r2SCAN + Boltzmann transport with a constant mean free path predicts that SrRh6As4 in P-6m2 (r2SCAN structure) (remark: this method missed its lab check; the bands' parts of the mean Hall coefficient nearly cancel, so unequal scattering could change even its sign) has an apparent Hall density at T = 295 K based on the magnitude of the average R_H of 6.68 ×10²² cm⁻³ and a 295 K Hall mobility per nm of MFP of 0.495 cm²/Vs.
RPBE//rev-vdW-DF2 predicts that the reaction BCl3* → BCl2* + Cl* on Cu(111) (remark: not checked against measurements) has a Δ_rE for separately adsorbed species of -0.29 eV.
DD-r2SCAN predicts that N at an interstitial site in IGZO in P2/m, #10 (cation-ordered cell, minimum-energy defect configuration for every charge state) (remark: not checked against measurements) has a transition level ε(2+/0) measured from the VBM of 2.37 eV, a pressure coefficient of the (+2/0) transition level relative to the valence band maximum of -15 meV/GPa and a linear pressure coefficient of E_CBM − ε(+2/0) of 38 meV/GPa.
r2SCAN predicts that hydrogen interstitial (H_i) in a-In-Ga-Zn-O with In:Ga:Zn = 1:3:6 (q = -1, hydroxyl site: O coordinated by Ga (1.98 Å), Zn (2.07 Å), Zn (2.10 Å), next O 2.09 Å away from H) (remark: a learned potential made the glass; this method's wavenumbers just missed their lab check) has an O-H stretching frequency in the harmonic approximation of 3582 cm⁻¹, a r(O–H) of 0.975 Å and a q_Bader(H) of 0.60 e.
optB88-vdW//rev-vdW-DF2 predicts that the reaction AlHI2* → AlHI* + I* on Al/Rh-terminated RhAl(110) (remark: the same calculation in rev-vdW-DF2 missed its lab check; a bond is so stretched that an adsorbate may be little more than its pieces) has a transition-state energy relative to the adsorbed reactant of 0.08 eV.
rev-vdW-DF2//r2SCAN+rVV10 gives InMe3 adsorbed on Si(100)-(2×1), with one H on each dimer atom (coverage 0.85 per nm², reacted: split into InCH3 (on Si) and 2 × CH3 (on Si), 2 In-C bonds opened) (remark: not checked against measurements; other products may be lower) a ΔE_ads, reactive, from the gas phase (exothermic < 0) of -1.36 eV.
HSE06 predicts that the complex formed by C at the O position and N at the O position in alpha-aluminum oxide (charge +1, spin 1, about C1 symmetry, nucleus: Al with 4 O at 1.75 to 2.18 Å, 1 N at 1.90 Å and 1 C at 2.02 Å, 2.02 Å from the atom with the most spin) (remark: the ground state is unsure) has a spin-up minus spin-down electron count in the atom's Voronoi cell of 0.061 electrons, a s-projected spin magnetization within the atom's PAW sphere of -0.004 electrons, a net p-electron spin within the atom's projector augmented-wave sphere of 0.015 electrons and an integrated d spin density inside the atomic PAW sphere of 0.024 electrons.
r2SCAN+rVV10 predicts that an Y atom adsorbed on free-standing graphene containing a divacancy with 4 O-for-C substitutions around its edge (remark: not checked against measurements; leaving the opening costs more) has a cross-layer diffusion barrier from the global-minimum site of 1.75 eV.
DD-r2SCAN predicts that Os on Si's site in beta-Si3N4 in P63/m (net spin 0 μB at charge -2 and 1 μB at charge -3) (remark: one charge is never the lowest (negative U); the spin is unsure; such values missed their lab check) has a lattice relaxation energy in charge state -2, starting from the relaxed structure of charge state -3 of 1.30 eV, a Huang–Rhys factor S for relaxation in charge state -2 from the geometry of charge state -3 of 27, a ħω_eff, charge state q = -2, along the -2/-3 configuration coordinate of 42 meV, a lattice relaxation energy in charge state -3, starting from the relaxed structure of charge state -2 of 0.93 eV, a Huang–Rhys factor S for relaxation in charge state -3 from the geometry of charge state -2 of 22 and a ħω_eff, charge state q = -3, along the -2/-3 configuration coordinate of 35 meV.
ωB97X-D3(BJ) predicts that gaseous 4-MeOC6H4NH2⁺ (doublet, cation of: 4-methoxyaniline) has a zero-point energy of 4.143 eV.
RPBE//r2SCAN+rVV10 gives the reaction Zr(HCOO)2* + 2 F* → Zr vacancy + ZrF2(HCOO)2(g) at a top Zr atom (originally bonded to 6 F) on β-ZrF₄(1̄11) surface (surface area of 1.80 nm² per cell) (remark: not checked against measurements) an energy change on desorption of the etch product of 0.15 eV.
PBEsol gives N interstitial at the 60° 1/2⟨110⟩ dislocation in rhodium metal in Fm3̄m, #225 (Burgers vector b = 1/2⟨110⟩, ξ = ⟨110⟩, glide on (111), linear defect density of 1 per 8.0 Å) a bulk value of the shortest N bond length of 1.99 Å and a Löwdin atomic charge on N (bulk) of -0.58 e.
HSE06 predicts that wz-Zn₀.₆₇Mg₀.₃₃O with Zr and compensating vacancies on 2.08% and 2.08% of the cation lattice sites, respectively (relaxed lattice parameters and positions (zero stress), one Zn₃₀Mg₁₆ZrO₄₈ SQS, no configurational averaging) (remark: not checked against measurements) has an a-axis length of 3.279 Å and a lattice constant c of 5.126 Å.
PBE0-D3(BJ)//ωB97X-D3(BJ) predicts that gaseous HfBr⁻ (triplet, anion of: hafnium monobromide) (remark: the singlet is spin-contaminated, so the true gap is probably about twice this) has an electronic energy difference (singlet minus triplet) of 0.21 eV.
r2SCAN + Boltzmann transport with a constant relaxation time predicts that intermetallic Y₃Ag₃Ga₈ in Immm, #71 (r2SCAN-relaxed structure, a < b < c) (remark: this method missed its lab check on Hall coefficients for a constant mean free path) has an ordinary R_H at 295 K (H ∥ a, low-field limit, negative if electron-like) of -15.2 ×10⁻¹⁰ m³/C, a weak-field ordinary Hall coefficient at 295 K with the magnetic field along the b axis of -5.76 ×10⁻¹⁰ m³/C, a R_H (ordinary, B → 0, B ∥ c, T = 295 K, negative if electron-like) of -15.4 ×10⁻¹⁰ m³/C and a directionally averaged low-field Hall coefficient R_0 at T = 295 K of -12.1 ×10⁻¹⁰ m³/C.
r2SCAN predicts that a Ga atom (with a share of the trapped electrons; neighbours O at 1.86, 1.89 and 1.94 Å; nearest metal Ga at 2.41 Å; 3.6 Å from the defect) at an O vacancy holding one H (charge -1; as H on metal; the missing O was bonded to 4 Ga; nearest metals Ga at 1.9 Å, Ga at 2.1 Å, Ga at 2.2 Å, Ga at 2.3 Å and Ga at 3.2 Å) in amorphous form of Ga₂O₃ (remark: not checked against measurements; a learned potential made the glass; metals trap two of the electrons, and in HSE06 such forms are almost never as stable as charge +1; without the cell's charged background, about 0.2 eV higher per unit of positive charge; with the core hole its sign may differ) has a Ga 1s XPS binding energy shift (initial-state approximation) referenced to the mean of all Ga sites in the defect-free film of -0.08 eV and a Ga 1s BE shift (initial state only, same atom, defective minus pristine) of -0.29 eV.
B2GP-PLYP-D3(BJ)//ωB97X-D3(BJ) gives the gas-phase dissociation GeCpMe3 → GeMe3 + Cp (remark: not checked against measurements) a dissociation energy at 0 K of 2.88 eV.
scalar-relativistic MP2 gives the bromine–mercury neutral-atom pair in isolation (lowest state found, impact parameter b = 0, vs. E_cm) (remark: not checked against measurements) an internuclear separation at closest approach for E = 1 eV of 2.058 Å, an internuclear separation at closest approach for E = 3 eV of 1.922 Å, an internuclear separation at closest approach for E = 10 eV of 1.707 Å, an internuclear separation at closest approach for E = 30 eV of 1.468 Å, an internuclear separation at closest approach for E = 100 eV of 1.191 Å and an internuclear separation at closest approach for E = 300 eV of 0.951 Å.
optB88-vdW//rev-vdW-DF2 gives the reaction Ti(NH)I* → TiNI* + H* on N/Ti-terminated TiN(100) (remark: this method puts whole depositions too far uphill) a Δ_rE for separately adsorbed species of 0.83 eV.
HISS predicts that substitutional As in carbon in Fd3̄m, #227 (net spin moment: 0 μB for charge +1, 1 μB for charge 0) (remark: this method missed its lab check) has a transition level ε(+/0) measured from the VBM of 5.78 eV and a donor ionization energy (+/0) of 0.24 eV.
dielectric-dependent r2SCAN hybrid on r2SCAN geometries predicts that a missing gallium atom in the gallium-terminated core of the 30° Shockley partial in gallium arsenide in F4̄3m, #216 (Burgers vector 1/6⟨112⟩, line along ⟨110⟩, glide plane (111), core structure: glide set, with its core atoms paired along the line, one defect per 16.0 Å of line) (remark: the same calculation in r2SCAN missed its lab check in Si; includes the potential of a charged line, which depends on the cell) has a binding energy to the dislocation (positive = attractive) for a mid-gap Fermi level, charge state -1 at the core and -2 in the bulk of 1.69 eV.
rev-vdW-DF2 gives an antiparallel bilayer of HfSe2 sliding from AbC AcB to AbC BaC stacking (under a vertical pressure of 4 GPa, sites lettered from the bottom, anions in capitals) (remark: not checked against measurements) an a (constrained to the monolayer lattice constant a_ML) of 3.734 Å, a change in the electrostatic potential rise from the vacuum below to the vacuum above of -207.7 mV, a magnitude of ΔP_2D/2 on switching (out-of-plane dipole per unit area) of 0.920 pC/m, a monolayer (1L) 2D stiffness C11 of 72.4 N/m and a monolayer (1L) 2D stiffness C12 of 13.2 N/m.
LC-ωPBE-D3(BJ)/SMD//B3LYP-D4 gives the aqueous cleavage of the Si-O bond of Si(OH)3-OCH3 (a cluster model of deposited SiO2) by acid hydrolysis with H3O⁺ (1 M etchant, 3 more waters treated explicitly, associative channel) (remark: this method missed its lab check; probably too high, as the hydronium must stay beside the bond) an activation free energy at 25 °C (largest rise from the reactants or any earlier minimum) of 69.9 kJ/mol and a lg(k/s⁻¹) per bond from Eyring theory at 25 °C and c(etchant) = 1 mol/L of 0.5.
ωB97M-V//ωB97X-D3(BJ) predicts that the gas-phase dissociative electron attachment e⁻ + InCl2(OMe) → InCl(OMe)⁻ + Cl (remark: not checked against measurements) has a thermochemical reaction threshold ΔE(0 K) of 0.75 eV.
r2SCAN with semicore states gives an In atom (bonded to 6 O at 2.07 to 2.37 Å) in amorphous In-Ga-Zn oxide (In:Ga:Zn = 5:1:3) (defect-free, quenched sample 4) (remark: such values missed their lab check, which had only other elements; a learned potential made the glass) a ¹¹⁵In NQCC (C_Q) of 276 MHz.
r2SCAN gives an O atom (bonded to 3 In; 2.94 Å from the defect) at an O vacancy holding two H (charge +2; as one H on metal and a hydroxyl; the missing O was bonded to 3 In; nearest metals In at 1.9 Å, In at 2.1 Å, In at 2.3 Å, In at 3.1 Å and Ga at 3.3 Å) in In-Ga-Zn oxide (amorphous, 2:1:1 metal atomic ratio) (remark: such values missed their lab check; a learned potential made the glass) a ¹⁷O quadrupolar coupling constant C_Q of 5.38 MHz and an asymmetry η_Q of the quadrupole coupling tensor of 0.40.
harmonic transition-state theory on rev-vdW-DF2 gives the bond-breaking step H₂O* → OH* + H* on oxygen-precovered molybdenum (110), 15.2 O nm⁻² (in-plane cell area 1.12 nm²) (remark: this method missed its lab check on clean surfaces' barriers; the surface itself rearranges; the barrier may be too high, as the path starts above the reactants' lowest state; the layer rearranges into a higher form than its reference, and a lower one may exist) a log10(k_f/s⁻¹) at 200 °C of -29.2, a log10(k_f/s⁻¹) at 300 °C of -21.9, a log10(k_f/s⁻¹) at 400 °C of -16.9 and a log10 of the backward rate constant in site⁻¹ s⁻¹ at 300 °C and unit coverages of -13.9.
r2SCAN gives a Zn atom (bonded to 4 O; 3.37 Å from the defect) at an O vacancy (charge 0; the missing O was bonded to 4 Zn; nearest metals Zn at 1.5 Å, Zn at 1.8 Å, Zn at 1.9 Å, Zn at 2.8 Å and Zn at 3.3 Å) in In-Ga-Zn oxide (amorphous, 1:1:4 metal atomic ratio) (remark: not checked against measurements; a learned potential made the glass; with the core hole its sign may differ) a Zn 1s XPS binding energy shift (initial-state approximation) referenced to the mean of all Zn sites in the defect-free film of 0.24 eV and a Zn 1s BE shift (initial state only, same atom, defective minus pristine) of -0.01 eV.
r2SCAN on r2SCAN+rVV10 geometries gives a surface Ni atom (bonded to 6 Al and 3 Ni, and to C of the adsorbate; 0.1 Å below the adsorbate-free surface's top heavy atom; one of 2 alike) beside reacted Cr(CO)6 (split into C5CrO5 (on Al and Ni) and CO (on Ni)) on bare (110) face of NiAl (surface coverage 1.08 nm⁻²) (remark: other products may be lower) a net Bader charge of the nickel atom in the ground state of -1.16 e, a QTAIM charge of Ni in the presence of the core hole, including the hole's charge of -0.56 e and a range (max − min) of Ni 2p3/2 shifts over like atoms in the initial-state approximation of 0.08 eV.
r2SCAN predicts that an O atom (bonded to 2 Ga and 1 Zn; 2.56 Å from the defect) at an O vacancy holding two H (charge 0; as two H on metals; the missing O was bonded to 2 Ga and 2 Zn; nearest metals Zn at 1.8 Å, Ga at 2.0 Å, Ga at 2.1 Å, Zn at 2.3 Å and Ga at 3.3 Å) in amorphous Ga-Zn oxide (Ga:Zn = 5:1) (remark: such values missed their lab check; a learned potential made the glass) has a ¹⁷O quadrupolar coupling constant C_Q of 3.04 MHz and an asymmetry η_Q of the quadrupole coupling tensor of 0.64.
r2SCAN-D4//ωB97X-D3(BJ) predicts that the splitting of a free NClBr₂ molecule into neutral NClBr and Br fragments (remark: not checked against measurements) has a dissociation energy at 0 K of 0.96 eV.
LAK on r2SCAN geometries gives an O atom (bonded to 1 In, 1 Ga and 1 Zn; 2.68 Å from the defect) at interstitial H (charge +1; as a hydroxyl; nearest metals Ga at 2.5 Å, Ga at 2.6 Å, In at 2.9 Å, In at 3.3 Å and Zn at 3.5 Å) in amorphous In-Ga-Zn oxide (In:Ga:Zn = 1:3:2) (remark: such values missed their lab check; a learned potential made the glass) a ¹⁷O quadrupolar coupling constant C_Q of 4.91 MHz.